| Crystal | Symmetry | System | Functional | Remark | Result |
|---|---|---|---|---|---|
| ScIn3GaN5 | No. 160 | - | rMS-RPBEl | - | calculated band-gap energy 0.53 eV |
| rutile SnO2 | No. 136 | cobalt incorporated on the tin sublattice, site fraction 1/8 | mBEEF | doubtful: it includes the strain energy of another functional's geometry | substitution energy 3.45 eV |
| Sc2Cu2In | P4/mbm | (100) surface, 3.6 Å film | SCAN+rVV10 | - | DOS near EF (about ±0.2 eV) 1.033 states/eV per atom |
| Ta5Nb3Mn4In4 | No. 107 | - | MACE-MPA-0 (machine-learned potential) | - | formation energy per atom 0.02 eV/atom |
| Cu2InAlS2Se2 | No. 5 | (1 0 0) facet, thickness t = 5.5 Å | LDA | - | electron affinity χ 3.69 eV |
| Mg4Rh2Ag3 | No. 164 | - | r²SCAN | - | lattice parameter a 4.455 Å; c 8.502 Å |
| NbRu5Si4 | No. 123 | (1 1 0) facet, thickness t = 8.2 Å | TASK | - | vacuum work function 4.46 eV |
| Cd6HgSeTe6 | No. 160 | bromine incorporated on the tellurium sublattice (site 4 of 6), site fraction 1/18 | HSE06 | doubtful: it includes the strain energy of another functional's geometry | substitution energy 0.33 eV |
| UAsS | No. 129 | (1 0 0) facet, thickness t = 9.5 Å | PBEsol | - | mean nearest-neighbour distance 2.668 Å; film thickness measured between the outermost atomic centers 7.668 Å; smallest interatomic separation 2.627 Å |
| Zn2CrAl3O8 | R-3m | Mn substituting for Cr, 1 in 4 | r2SCAN+rVV10 | doubtful | calculated widest gap in the density of states around EF 1.022 eV |
| Ti8Al7Ge | No. 71 | short dopant–dopant distance | r2SCAN+SOC | doubtful: it includes the strain energy of another functional's geometry | E_int of the pair (< 0 for attraction) 0.054 eV |
| MoZn3 | No. 221 | (1 1 1) facet, thickness t = 11.0 Å | HSE06 | doubtful: it includes the strain energy of another functional's geometry | surface formation energy 2.09 J/m2 |